the ligand redistribution WOF4(g) + SiH2Cl2(g) → WH(O)F3(g) + SiHCl2F(g) was studied in transition-state theory with Eckart tunneling on PBE0-D3(BJ)//ωB97X-D3(BJ) (ωB97X-V for some structures) (remark: not checked against measurements), where its decadic logarithm of the reaction rate constant in cm³ per molecule per second at 100 °C in the high-pressure limit equals -25.3, its decadic logarithm of the reaction rate constant in cm³ per molecule per second at 200 °C in the high-pressure limit equals -23.1, its decadic logarithm of the reaction rate constant in cm³ per molecule per second at 300 °C in the high-pressure limit equals -21.6 and its decadic logarithm of the reaction rate constant in cm³ per molecule per second at 400 °C in the high-pressure limit equals -20.6.
Within transition-state theory with Eckart tunneling on r²SCAN-D4//ωB97X-D3(BJ), the gas-phase reaction MoH2Cp2 + Si(NH2)4 → MoH(NHSi(NH2)3)Cp2 + H2 (second reactant: a molecular model of an amino group; surface modeled: silicon nitride) (remark: not checked against measurements) is found to have a decadic logarithm of the reaction rate constant in cm³ per molecule per second at 100 °C in the high-pressure limit of -52.6, a decadic logarithm of the reaction rate constant in cm³ per molecule per second at 200 °C in the high-pressure limit of -44.6, a decadic logarithm of the reaction rate constant in cm³ per molecule per second at 300 °C in the high-pressure limit of -39.4 and a decadic logarithm of the reaction rate constant in cm³ per molecule per second at 400 °C in the high-pressure limit of -35.8.
the gas-phase reaction of Rh(hfac)(CO)2 with HCl giving RhCl(CO)2 and hexafluoroacetylacetone (enol form) (Hhfac: hexafluoroacetylacetone (enol), hfac: hexafluoroacetylacetonate) was studied in transition-state theory with Eckart tunneling on PW6B95-D3(BJ)//ωB97X-D3(BJ) (remark: the same calculation in ωB97M-V missed its lab check on rates), where its decadic logarithm of the reaction rate constant in cm³ per molecule per second at 100 °C in the high-pressure limit equals -21.1, its decadic logarithm of the reaction rate constant in cm³ per molecule per second at 200 °C in the high-pressure limit equals -19.3, its decadic logarithm of the reaction rate constant in cm³ per molecule per second at 300 °C in the high-pressure limit equals -18.1 and its decadic logarithm of the reaction rate constant in cm³ per molecule per second at 400 °C in the high-pressure limit equals -17.3.
the gas-phase abstraction reaction of SnCl2 with CH3 to give SnCl and CH3Cl was studied in transition-state theory with Eckart tunneling on PW6B95-D3(BJ)//ωB97X-D3(BJ), where its decadic logarithm of the reaction rate constant in cm³ per molecule per second at 100 °C in the high-pressure limit equals -20.4, its decadic logarithm of the reaction rate constant in cm³ per molecule per second at 200 °C in the high-pressure limit equals -18.8, its decadic logarithm of the reaction rate constant in cm³ per molecule per second at 300 °C in the high-pressure limit equals -17.7 and its decadic logarithm of the reaction rate constant in cm³ per molecule per second at 400 °C in the high-pressure limit equals -16.9.
Within transition-state theory with Eckart tunneling on ωB97M-V//ωB97X-D3(BJ), the gas-phase protolysis AlH(CH3CH(CH3)O)(CH3) + H2 → AlH2(CH3CH(CH3)O) + CH4 (remark: this method missed its lab check on rates) is found to have a decadic logarithm of the reaction rate constant in cm³ per molecule per second at 100 °C in the high-pressure limit of -30.3, a decadic logarithm of the reaction rate constant in cm³ per molecule per second at 200 °C in the high-pressure limit of -26.6, a decadic logarithm of the reaction rate constant in cm³ per molecule per second at 300 °C in the high-pressure limit of -24.0 and a decadic logarithm of the reaction rate constant in cm³ per molecule per second at 400 °C in the high-pressure limit of -22.2.
Within transition-state theory with Eckart tunneling on PW6B95-D3(BJ)//ωB97X-D3(BJ), the gas-phase proton-transfer reaction Mo(OH)2F4 + H2O → Mo(OH)3F3 + HF (remark: the same calculation in ωB97M-V missed its lab check on rates) is found to have a decadic logarithm of the reaction rate constant in cm³ per molecule per second at 100 °C in the high-pressure limit of -21.6, a decadic logarithm of the reaction rate constant in cm³ per molecule per second at 200 °C in the high-pressure limit of -20.1, a decadic logarithm of the reaction rate constant in cm³ per molecule per second at 300 °C in the high-pressure limit of -19.1 and a decadic logarithm of the reaction rate constant in cm³ per molecule per second at 400 °C in the high-pressure limit of -18.3.
the gas-phase ligand exchange AlH(CH3CH(CH3)O)(CH3) + SiH4 → AlH2(CH3CH(CH3)O) + SiH3CH3 was studied in transition-state theory with Eckart tunneling on r²SCAN-D4//ωB97X-D3(BJ) (remark: not checked against measurements), where its decadic logarithm of the reaction rate constant in cm³ per molecule per second at 100 °C in the high-pressure limit equals -28.1, its decadic logarithm of the reaction rate constant in cm³ per molecule per second at 200 °C in the high-pressure limit equals -25.1, its decadic logarithm of the reaction rate constant in cm³ per molecule per second at 300 °C in the high-pressure limit equals -23.2 and its decadic logarithm of the reaction rate constant in cm³ per molecule per second at 400 °C in the high-pressure limit equals -21.8.
the gas-phase protolysis SiH(N(CH3)2)3 + CH3OH → SiH(N(CH3)2)2(OCH3) + HN(CH3)2 was studied in transition-state theory with Eckart tunneling on r²SCAN-D4//ωB97X-D3(BJ) (remark: the same calculation in ωB97M-V missed its lab check on rates), where its decadic logarithm of the reaction rate constant in cm³ per molecule per second at 100 °C in the high-pressure limit equals -22.4, its decadic logarithm of the reaction rate constant in cm³ per molecule per second at 200 °C in the high-pressure limit equals -20.9, its decadic logarithm of the reaction rate constant in cm³ per molecule per second at 300 °C in the high-pressure limit equals -19.9 and its decadic logarithm of the reaction rate constant in cm³ per molecule per second at 400 °C in the high-pressure limit equals -19.1.
the gas-phase abstraction reaction of H atoms with Nb(CH3)3Cl2 to give Nb(CH2)(CH3)2Cl2 and H2 was studied in transition-state theory with Eckart tunneling on CCSD(T)//ωB97X-D3(BJ) (remark: not checked against measurements; its basis overbinds saddles with such heavy atoms, so the barrier is probably too low), where its decadic logarithm of the reaction rate constant in cm³ per molecule per second at 100 °C in the high-pressure limit equals -14.0, its decadic logarithm of the reaction rate constant in cm³ per molecule per second at 200 °C in the high-pressure limit equals -13.3, its decadic logarithm of the reaction rate constant in cm³ per molecule per second at 300 °C in the high-pressure limit equals -12.7 and its decadic logarithm of the reaction rate constant in cm³ per molecule per second at 400 °C in the high-pressure limit equals -12.3.
the gas-phase proton-transfer reaction BF(CH3)2 + HF → BF2CH3 + CH4 was studied in transition-state theory with Eckart tunneling on ωB97M-V//ωB97X-D3(BJ) (remark: this method missed its lab check on rates), where its decadic logarithm of the reaction rate constant in cm³ per molecule per second at 100 °C in the high-pressure limit equals -25.6, its decadic logarithm of the reaction rate constant in cm³ per molecule per second at 200 °C in the high-pressure limit equals -23.0, its decadic logarithm of the reaction rate constant in cm³ per molecule per second at 300 °C in the high-pressure limit equals -21.2 and its decadic logarithm of the reaction rate constant in cm³ per molecule per second at 400 °C in the high-pressure limit equals -19.9.
Within transition-state theory with Eckart tunneling on PBE0-D3(BJ)//ωB97X-D3(BJ), the gas-phase oxidative addition Ru(Me-amd)2(CO) + CH3OH → RuH(Me-amd)2(CH3O)(CO) (Me-amd: N,N'-dimethylacetamidinate) (remark: the same calculation in ωB97M-V missed its lab check on rates; part of the path wasn't followed, so the barrier may be higher; may be far slower at low pressure) is found to have a decadic logarithm of the reaction rate constant in cm³ per molecule per second at 100 °C in the high-pressure limit of -26.3, a decadic logarithm of the reaction rate constant in cm³ per molecule per second at 200 °C in the high-pressure limit of -24.0, a decadic logarithm of the reaction rate constant in cm³ per molecule per second at 300 °C in the high-pressure limit of -22.4 and a decadic logarithm of the reaction rate constant in cm³ per molecule per second at 400 °C in the high-pressure limit of -21.2.
the gas-phase abstraction Co(tmeda)Cl2 + OH → Co(CH3N(CH3)CH2CHN(CH3)CH3)Cl2 + H2O (tmeda: tetramethylethylenediamine) was studied in transition-state theory with Eckart tunneling on ωB97M-V//ωB97X-D3(BJ) (remark: not checked against measurements; spin-contaminated; part of the path wasn't followed, so the barrier may be higher; a far lower saddle may exist), where its decadic logarithm of the reaction rate constant in cm³ per molecule per second at 100 °C in the high-pressure limit equals -13.9, its decadic logarithm of the reaction rate constant in cm³ per molecule per second at 200 °C in the high-pressure limit equals -13.7, its decadic logarithm of the reaction rate constant in cm³ per molecule per second at 300 °C in the high-pressure limit equals -13.5 and its decadic logarithm of the reaction rate constant in cm³ per molecule per second at 400 °C in the high-pressure limit equals -13.4.